DFT results

Task: estimate the r2SCAN+U result for Cr2TiO5 [C2/c].
Answer: spin polarisation of a current along its best direction 0.0 %, largest altermagnetic splitting 0.00 eV, mean altermagnetic splitting 0.000 eV and lead of the best altermagnetic order over the best other -10.9 meV per magnetic atom

Q: What does DFT (r2SCAN) give for Sr2FeOsO6 [I4/m]?
A: The magnetisation μ0M in r2SCAN is 0.00 T.

Task: estimate the DFT-PBE result for Cs₇Tl₅In₂ [Cm, No. 8].
Answer: calculated least direct gap 0.18 eV

Q: What does r2SCAN+rVV10 give for MgIn₂Se₄ [P2₁/m, No. 11]?
A: The energy of formation is -0.9 eV per atom.

Task: estimate the r2SCAN with spin-orbit coupling result for MgZnSe2 [I-42d].
Answer: band gap with spin-orbit coupling in r2SCAN 2.47 eV

Task: estimate the DFT (r2SCAN) result for CdSbO₂Cl [Cmcm, No. 63].
Answer: volume 17 Å³ per atom

Q: What does DFT (r2SCAN) give for NpOsB₄ [Pbam, No. 55]?
A: The density is 12.61 g/cm³, the energy above competing phases is -33 meV/atom, the cohesive energy is 6.76 eV/atom and the states at Fermi level is 0.35 per eV per atom.

Q: What does DFT (r2SCAN) give for ZrRhGe [Pnma, No. 62]?
A: The centre of the filled Rh d states is -2.95 eV.